Simulation summary

* BaPtAs₂ (Cmcm): AM05 density of states within about 0.2 eV of the Fermi level 0.346 states/eV per atom
* Co2Cu3In5 (P3m1), at 4 GPa: r²SCAN density of states within about 0.2 eV of the Fermi level 0.489 states/eV per atom, spin polarisation near the Fermi level -29.86 %, largest spin moment on one atom 1.511 μB
* Pt₈AgAu (P2/m): r²SCAN density of states within about 0.2 eV of the Fermi level 1.299 states/eV per atom
* SrPdSn2 (Cmcm): r²SCAN+SOC density of states within about 0.2 eV of the Fermi level 0.403 states/eV per atom
* FeCo8 (I4/mmm), +1.6% uniaxial strain along [100]: rMS-RPBEl density of states within about 0.2 eV of the Fermi level 0.692 states/eV per atom, spin polarisation near the Fermi level -61.22 %, largest spin moment on one atom 2.699 μB
* YC2 (C2/m): BLYP density of states within about 0.2 eV of the Fermi level 0.112 states/eV per atom
* Ti₃VCrN₅ (R3m): TM density of states within about 0.2 eV of the Fermi level 0.439 states/eV per atom, spin polarisation near the Fermi level -6.35 %, largest spin moment on one atom 2.236 μB
* SiSe₂ (P6₃/mmc): HISS (remark: doubtful) density of states within about 0.2 eV of the Fermi level 0.307 states/eV per atom